Calculated properties

C14H18Br4GeN2 (space group C2/m) by r2SCAN with spin–orbit coupling → valence spin splitting 0.00 meV, valence spin splitting coefficient α 0.00 eV Å, conduction spin splitting 0.00 meV, conduction spin splitting coefficient α 0.00 eV Å
NaSrPaO4 (space group Imma) by r2SCAN with spin–orbit coupling → valence spin splitting 0.00 meV, valence spin splitting coefficient α 0.00 eV Å, conduction spin splitting 0.00 meV, conduction spin splitting coefficient α 0.00 eV Å
Pb2(SeO4)F2 (space group C2/c) by r2SCAN with spin–orbit coupling → valence spin splitting 0.00 meV, valence spin splitting coefficient α 0.00 eV Å, conduction spin splitting 0.00 meV, conduction spin splitting coefficient α 0.00 eV Å
Zn3As2O6 (space group P21/c) by r2SCAN with spin–orbit coupling → valence spin splitting 0.00 meV, valence spin splitting coefficient α 0.00 eV Å, conduction spin splitting 0.00 meV, conduction spin splitting coefficient α 0.00 eV Å
BaCdAsF (space group P4/nmm) by r2SCAN with spin–orbit coupling → valence spin splitting 0.00 meV, valence spin splitting coefficient α 0.00 eV Å, conduction spin splitting 0.00 meV, conduction spin splitting coefficient α 0.00 eV Å
Rb2SrV4O12 (space group P4/nbm) by r2SCAN with spin–orbit coupling → valence spin splitting 0.00 meV, valence spin splitting coefficient α 0.00 eV Å, conduction spin splitting 0.00 meV, conduction spin splitting coefficient α 0.00 eV Å
Ag2Mg2SeO6 (space group C2/m) by r2SCAN with spin–orbit coupling → valence spin splitting 0.00 meV, valence spin splitting coefficient α 0.00 eV Å, conduction spin splitting 0.00 meV, conduction spin splitting coefficient α 0.00 eV Å
Ge5Te4S (space group Imm2) by r2SCAN with spin–orbit coupling → valence spin splitting 120 meV, conduction spin splitting 38 meV
C10H12N4O5 (space group P-1) by r2SCAN with spin–orbit coupling → valence spin splitting 0.00 meV, valence spin splitting coefficient α 0.00 eV Å, conduction spin splitting 0.00 meV, conduction spin splitting coefficient α 0.00 eV Å
Rb2K2ZnSb2 (space group R-3m) by r2SCAN with spin–orbit coupling → valence spin splitting 0.00 meV, valence spin splitting coefficient α 0.00 eV Å, conduction spin splitting 0.00 meV, conduction spin splitting coefficient α 0.00 eV Å
SrBe2N2 (space group I4/mcm) by r2SCAN with spin–orbit coupling → valence spin splitting 0.00 meV, valence spin splitting coefficient α 0.00 eV Å, conduction spin splitting 0.00 meV, conduction spin splitting coefficient α 0.00 eV Å
C16H12Ag2N8 (space group P-1) by r2SCAN with spin–orbit coupling → valence spin splitting 0.00 meV, valence spin splitting coefficient α 0.00 eV Å, conduction spin splitting 0.00 meV, conduction spin splitting coefficient α 0.00 eV Å